DFT results

Within DFT (r2SCAN), In4ZrMg2 (I4/mmm, tetragonal) is found to have a mass density of 5.90 g/cm³, a formation energy with respect to competing phases of -5 meV per atom, an E_coh of 2.94 eV per atom and a density of states at the Fermi energy of 0.26 per eV per atom.
Within Boltzmann equation in r2SCAN+rVV10, SnZnCuAgTe4 (I-4, tetragonal) (remark: without scattering by electrons) is found to have a lattice thermal conductivity anisotropy ratio κ_max/κ_min at room temperature (BTE, r2SCAN) of 1.20, a lowest directional κ_L at room temperature (r2SCAN, phonon BTE) of 2.94 W/m-K and a r2SCAN BTE lattice thermal conductivity at room temperature, averaged over x, y and z of 3.33 W/m-K.
SnInSb (P3m1, trigonal) was studied in r2SCAN+rVV10, where its energy width of the hyperbolic regime equals 0.00 eV, its metric chroma (C*) equals 2, its lightness L* equals 91.1, its a* (CIE 1976 L*a*b*) equals 0.00, its yellowness (b*) equals -2 and its lowest principal plasma energy equals 6.17 eV.
Ag6InF12 (R-3) was studied in DFT (r2SCAN), where its E_form equals -1.60 eV per atom.